Calculated properties

According to GGA-PBEsol, HfNbTi₂C₄ (Cm) has a minimum optical phonon frequency ω_min at the Γ point (imaginary modes negative) of 176.4 1/cm.
At the PET-MAD-S 1.6 (machine-learned potential) level, TlInF₃ (C2/m) shows a minimum optical phonon frequency ω_min at the Γ point (imaginary modes negative) of 43.90 1/cm.
At the SevenNet-0+D3(BJ) (machine-learned potential) level, In₆PSb₅ (C2) shows a minimum optical phonon frequency ω_min at the Γ point (imaginary modes negative) of 38.13 1/cm.
At the MACE-MPA-0 (machine-learned potential) level, ZrFeNiSi2 (I-4m2) shows a minimum optical phonon frequency ω_min at the Γ point (imaginary modes negative) of 123.3 1/cm.
According to GGA-PBEsol, Mg₂InN (R-3m) has a minimum optical phonon frequency ω_min at the Γ point (imaginary modes negative) of 46.09 1/cm.
According to PET-MAD-S 1.6 (machine-learned potential), Pd₈SnAs₂ (P-1) has a minimum optical phonon frequency ω_min at the Γ point (imaginary modes negative) of 64.07 1/cm.
According to GGA-PBEsol, Ba2Ag2Sn (C2/c) has a minimum optical phonon frequency ω_min at the Γ point (imaginary modes negative) of 52.42 1/cm.
At the rev-vdW-DF2 level, AuPS₂ (Pm) shows a minimum optical phonon frequency ω_min at the Γ point (imaginary modes negative) of 94.90 1/cm.